[DFT (r2SCAN)] ZrTi2TaGe2 [P4mm], Mn substituting for Ti, 1 in 8 (remark: doubtful: the cells may be in different spin or electronic states, so their differences needn't come from the stated change): density of states N(E) averaged over approximately EF ± 0.4 eV = 0.547 states/eV per atom
[BLYP] trigonal Zr3NbGa2C2 [P3m1]: density of states N(E) averaged over approximately EF ± 0.4 eV = 0.394 states/eV per atom
[hybrid DFT (HSE06)] Ni3Si4 [R-3m], Al substituting for Si (6-fold site), 1 in 16: density of states N(E) averaged over approximately EF ± 0.4 eV = 0.242 states/eV per atom
[rev-vdW-DF2] tetragonal ordered TiVGe0.5Si0.5 [P4mm]: density of states N(E) averaged over approximately EF ± 0.4 eV = 0.604 states/eV per atom
[r2SCAN+SOC] perovskite Ti3AlC, substitutional germanium on the carbon site (Ge_C), 1 in 8: density of states N(E) averaged over approximately EF ± 0.4 eV = 0.710 states/eV per atom
[DFT (r2SCAN)] hexagonal Ti2Pt3Pd3 [P63/mmc], neutral palladium-on-titanium antisite (Pd_Ti) (site 1 of 2), 48-atom cell: density of states N(E) averaged over approximately EF ± 0.4 eV = 0.481 states/eV per atom
[DFT (LDA)] monoclinic Ag3Zn4Al2 [C2/m]: density of states N(E) averaged over approximately EF ± 0.4 eV = 0.315 states/eV per atom
[DFT (r2SCAN)] rhombohedral ordered MgW0.5Mo0.5O3 [R3], substitutional antimony on the magnesium site (Sb_Mg) (site 1 of 2), 1 in 8: density of states N(E) averaged over approximately EF ± 0.4 eV = 0.189 states/eV per atom, near-EF spin polarization = -86.86 %, net spin magnetic moment per cell = 7 μ_B, highest spin moment of any atom = 1.786 μ_B
[hybrid DFT (HSE06)] Sc4Ga2CN [P-3m1], neutral Sc vacancy (next to 3 C), 32-atom cell: density of states N(E) averaged over approximately EF ± 0.4 eV = 0.405 states/eV per atom
[SOGGA11] Y4AgSeS2 [P2/m], neutral Se-on-Ag antisite, 32-atom cell: density of states N(E) averaged over approximately EF ± 0.4 eV = 0.495 states/eV per atom
[DFT (r2SCAN)] orthorhombic SrLaAg10 [Pmmm], neutral silver vacancy defect (Vac_Ag) (site 2 of 5), 24-atom cell: density of states N(E) averaged over approximately EF ± 0.4 eV = 0.462 states/eV per atom
[hybrid DFT (HSE06)] tetragonal ScPd5S [P4/mmm], neutral scandium vacancy defect (Vac_Sc), 28-atom cell: density of states N(E) averaged over approximately EF ± 0.4 eV = 0.319 states/eV per atom